Within r²SCAN-D4//ωB97X-D3(BJ), the product complex of the gas-phase protolysis Rh(C2H4)2(acac) + HBr → Rh(C2H4)2Br + Hacac (singlet; Hacac: acetylacetone (enol), acac: acetylacetonate) (remark: not checked against measurements) is found to have an enthalpy change from the free reactants at 298 K of -56.0 kJ mol⁻¹.

Within ωB97M-V//ωB97X-D3(BJ), the reactant complex of the gas-phase ligand exchange Al(CH3CH(CH3)O)(CH3)2 + SiCl(CH3)3 → Al(CH3)2Cl + Si(CH3)3(OCH(CH3)2) (2S+1 = 1) (remark: not checked against measurements) is found to have an enthalpy change from the free reactants at 298 K of -41.2 kJ mol⁻¹.

the post-reaction complex for the gas-phase ligand metathesis In(C2H5)(CH3)2 + Zn(C2H5)2 → In(C2H5)2(CH3) + Zn(C2H5)(CH3) (2S+1 = 1) was studied in PBE0-D3(BJ)//ωB97X-D3(BJ) (remark: not checked against measurements), where its enthalpy change from the free reactants at 298 K equals -31.8 kJ mol⁻¹.

Within r²SCAN-D4//ωB97X-D3(BJ), the reactant complex of the gas-phase ligand exchange Ti(CH3)CpCl2 + Al(CH3)3 → Ti(CH3)2CpCl + Al(CH3)2Cl (2S+1 = 1) (remark: not checked against measurements) is found to have an enthalpy change from the free reactants at 298 K of -39.7 kJ mol⁻¹.

Within r²SCAN-D4//ωB97X-D3(BJ), the reactant complex of the gas-phase abstraction Rh(MeCp)(chd) + OH → Rh(cyclo[C(CH2)CHCHCHCH])(chd) + H2O (doublet; chd: 1,3-cyclohexadiene) (remark: not checked against measurements) is found to have an enthalpy change from the free reactants at 298 K of -98.8 kJ mol⁻¹.

the product complex of the gas-phase abstraction Pt(acac)2 + O → Pt(CH3C(O)CHC(CH2)O)(acac) + OH (triplet; acac: acetylacetonate) was studied in ωB97M-V//ωB97X-D3(BJ) (remark: not checked against measurements), where its enthalpy change from the free reactants at 298 K equals -120.4 kJ mol⁻¹.

the gas-phase TaI5 + GeH3 abstraction product complex before separation into TaI4 and GeH3I (doublet spin state) was studied in PW6B95-D3(BJ)//ωB97X-D3(BJ) (remark: not checked against measurements; strong spin-orbit coupling is left out), where its enthalpy change from the free reactants at 298 K equals -124.3 kJ mol⁻¹.

Within PBE0-D3(BJ)//ωB97X-D3(BJ), the reactant complex of the gas-phase protolysis Al(C2H5)(NH2)2 + NH3 → Al(NH2)3 + C2H6 (singlet) (remark: not checked against measurements) is found to have an enthalpy change from the free reactants at 298 K of -79.7 kJ mol⁻¹.

the reactant complex of the gas-phase protolysis Nb(N(CH3)2)5 + CH3CH(CH3)OH → Nb(CH3CH(CH3)O)(N(CH3)2)4 + HN(CH3)2 (2S+1 = 1) was studied in ωB97M-V//ωB97X-D3(BJ) (remark: not checked against measurements), where its enthalpy change from the free reactants at 298 K equals -30.8 kJ mol⁻¹.

the product complex of the gas-phase protolysis Ir(EtCp)(CO)2 + CH3OH → Ir(CH3O)(CO)2 + EtCpH (singlet; EtCpH: 1-ethylcyclopentadiene) was studied in ωB97M-V//ωB97X-D3(BJ) (remark: not checked against measurements), where its enthalpy change from the free reactants at 298 K equals 56.6 kJ mol⁻¹.

Within PBE0-D3(BJ)//ωB97X-D3(BJ), the product complex of the gas-phase ligand exchange RhCl3 + SiH2Cl2 → RhHCl2 + SiHCl3 (singlet) (remark: not checked against measurements; a ground state's spin is unsure) is found to have an enthalpy change from the free reactants at 298 K of -209.9 kJ mol⁻¹.

the post-reaction complex for the gas-phase ligand metathesis SiF3CH3 + Al(CH3)3 → SiF2(CH3)2 + Al(CH3)2F (2S+1 = 1) was studied in PBE0-D3(BJ)//ωB97X-D3(BJ) (remark: not checked against measurements), where its enthalpy change from the free reactants at 298 K equals -107.2 kJ mol⁻¹.

an intermediate of the gas-phase ligand exchange Co(acac)2 + AlH(CH3)2 → CoH(acac) + Al(acac)(CH3)2 (quartet, with both the old and the new bonds; acac: acetylacetonate) was studied in r²SCAN-D4//ωB97X-D3(BJ) (remark: not checked against measurements), where its enthalpy change from the free reactants at 298 K equals -138.0 kJ mol⁻¹.

Within r²SCAN-D4//ωB97X-D3(BJ), the pre-reaction complex of the gas-phase protolysis HfCl4 + CH3SH → Hf(CH3S)Cl3 + HCl (2S+1 = 1) (remark: not checked against measurements) is found to have an enthalpy change from the free reactants at 298 K of -55.9 kJ mol⁻¹.

the precursor complex for the gas-phase SiHCl3 + GeH2 → GeH3SiCl3 insertion (2S+1 = 1) was studied in r²SCAN-D4//ωB97X-D3(BJ) (remark: not checked against measurements), where its enthalpy change from the free reactants at 298 K equals -34.0 kJ mol⁻¹.

the product complex of the gas-phase abstraction MoH2(EtCp)2 + OH → MoH2(cyclo[C(CHCH3)CHCHCHCH])(EtCp) + H2O (doublet spin state) was studied in PBE0-D3(BJ)//ωB97X-D3(BJ) (remark: not checked against measurements), where its enthalpy change from the free reactants at 298 K equals -145.6 kJ mol⁻¹.